We ran r2SCAN+rVV10 on ScSiTeSe₂ in #2 and found that its density ρ is 4.47 g/cm³, its decomposition energy (negative if stable) is 24 meV atom⁻¹ and its cohesive energy (E_coh) is 4.46 eV atom⁻¹.

When NiV₂O₆ in #12 is calculated with r2SCAN+U (remark: the magnetic order is undecided), the maximum on-site magnetic moment is 1.68 Bohr magnetons, the saturation magnetization is 0.20 T and the E(lowest non-FM order) − E(FM) is 0.0 meV per magnetic atom.

When the (10-11) facet of CaMn₂P₂ in #164 is calculated with DFT-r2SCAN, the VBM depth below vacuum is 3.90 eV.

When Cu₂CdSiSe₂S₂ in #31 is calculated with DFT-HSE06, the calculated lowest direct bandgap is 1.88 eV and the calculated electronic band gap Eg with SOC included is 1.86 eV.

When CoSn in #194 is calculated with DFT-r2SCAN (remark: the magnetic order is undecided), the maximum on-site magnetic moment is 1.35 Bohr magnetons, the saturation magnetization is 0.00 T, the magnitude of the spin polarisation P at the Fermi energy is 0.00 % and the E(lowest non-FM order) − E(FM) is -3 meV per magnetic atom.

When the (211) surface of CuAl in Pm-3m is calculated with DFT-r2SCAN, the surface energy per unit area is 0.98 J/m².

When Mg₁₃Cd₄Al₁₂ in #217 is calculated with DFT-r2SCAN, the shear modulus of elasticity is 27 GPa and the modulus of elasticity in tension is 69 GPa.

When the (001) facet of AgTa₃Se₆ in #36 is calculated with DFT-r2SCAN, the surface energy per unit area is 0.31 J/m².

We ran DFT-r2SCAN on Co₈Al in #139 and found that its density ρ is 8.30 g/cm³, its decomposition energy (negative if stable) is 50 meV atom⁻¹, its cohesive energy (E_coh) is 4.67 eV atom⁻¹ and its DOS at the Fermi level is 0.57 per eV per atom.

When the (01-12) facet of NiCu₂Al₃ in #164 (no spin) is calculated with DFT-r2SCAN, the surface energy per unit area is 1.27 J/m².

We ran DFT-r2SCAN on CuCd₂GaS₄ in #121 and found that its E_form is -0.74 eV atom⁻¹.

When AcNb₄C₄ in #87 is calculated with DFT-r2SCAN, the density ρ is 8.10 g/cm³, the decomposition energy (negative if stable) is 89 meV atom⁻¹, the cohesive energy (E_coh) is 7.14 eV atom⁻¹ and the DOS at the Fermi level is 0.40 per eV per atom.

When LaLuO3 in Ibca is calculated with DFT-HSE06, the net magnetic moment μ is 0.00 Bohr magnetons per atom.

When the (121) facet of Pr₃Cu₄Sn₄ in #71 is calculated with DFT-r2SCAN, the electron work function is 3.73 eV.

We ran DFT-PBEsol on the (10-12) facet of Ca₂La₃Ge₃ in #193 and found that its surface energy per unit area is 0.84 J/m².

When ordered Ga₀.₂₅Al₀.₇₅GeAsO₆ in #25 is calculated with r2SCAN+rVV10, the calculated VBM–CBM gap is 2.55 eV.